According to r2SCAN meta-GGA, SnSc3S6 (R-3, #148) (600 K) has a frequency below which heat is carried (50%) of 42 cm-1 and a frequency below which heat is carried (90%) of 139 cm-1.

At the r2SCAN meta-GGA level, AgCuZrS3 (Cmcm) shows a hole Frohlich coupling of 2.00, a hole polaron binding of 49 meV, a hole polaron mass of 1.2 m_e and a mean longitudinal polar phonon of 25 meV.

According to r2SCAN meta-GGA, K3VO8C (Cm, #8) (remark: signs depend on the cell's orientation) has a piezoelectric stress coefficient (e11) of -0.05 C/m², a piezoelectric stress coefficient (e12) of -0.19 C/m², a piezoelectric stress coefficient (e13) of 0.15 C/m², a piezoelectric stress coefficient (e15) of 0.12 C/m², a piezoelectric stress coefficient (e24) of -0.06 C/m² and a piezoelectric stress coefficient (e26) of -0.15 C/m².

According to r2SCAN+U and HSE06, Ba3Mo2O18P4 (P-1, #2) has a strongest infrared line of 1077 cm-1, a strongest infrared line's intensity of 2623 km/mol, a total infrared intensity of 23379 km/mol and a highest polar longitudinal frequency of 1173 cm-1.

According to r2SCAN+rVV10 and r2SCAN, MgCu2GeTe4 (I-42m, #121) has a largest longitudinal e of 0.03 C/m², a largest longitudinal d of 0.5 pC/N, a largest shear d of 1.6 pC/N, a size of hydrostatic d of 0.0 pC/N, a largest longitudinal g of 3.9 mV m/N and a largest thickness coupling k2 of 0.0 %.

At the r2SCAN + spin-orbit coupling level, hole transport in ZrSr2O4 (Pbam, #55) shows a Seebeck coefficient at 900 K (doping 1e+18 per cm³) of 819 μV/K, a Seebeck coefficient at 900 K (doping 1e+19 per cm³) of 621 μV/K, a Seebeck coefficient at 900 K (doping 1e+20 per cm³) of 423 μV/K and a Seebeck coefficient at 900 K (doping 1e+21 per cm³) of 229 μV/K.

At the r2SCAN + spin-orbit coupling level, n-type carriers in celestine (SrSO4) shows a Seebeck coefficient at 900 K (doping 1e+18 per cm³) of -544 μV/K, a Seebeck coefficient at 900 K (doping 1e+19 per cm³) of -348 μV/K and a Seebeck coefficient at 900 K (doping 1e+20 per cm³) of -164 μV/K.

At the r2SCAN meta-GGA level, Mn2BaAsP (I4mm, #107) shows a rms displacement along one axis at 298 K (Ba) of 0.111 Å, a rms displacement along one axis at 298 K (Mn) of 0.091 Å, a rms displacement along one axis at 298 K (As) of 0.090 Å and a rms displacement along one axis at 298 K (P) of 0.091 Å.

At the r2SCAN meta-GGA level, YBi2InO6 (P21/c) shows a rms displacement at 298 K (In, a) of 0.067 Å, a rms displacement at 298 K (In, b) of 0.067 Å, a rms displacement at 298 K (In, c) of 0.066 Å, a rms displacement at 298 K (O, a) of 0.090 Å, a rms displacement at 298 K (O, b) of 0.094 Å and a rms displacement at 298 K (O, c) of 0.098 Å.

At the r2SCAN+U level, Mn2Ti3O8 (C2/m) shows a volume of 11.3 Å³ per atom.

At the r2SCAN+U level, CrAlIn2O6 (R3, #146) (600 K) shows a cubic forces at classical thermal displacements percent of harmonic of 19, a four phonon percent of heat carrying phonons scattering of 6 and a tunnelling percent of conductivity of 9.

At the r2SCAN meta-GGA level, BaIr2O6 (P-31m) (remark: without LO-TO splitting) shows a highest zone-center phonon frequency of 681 cm⁻¹.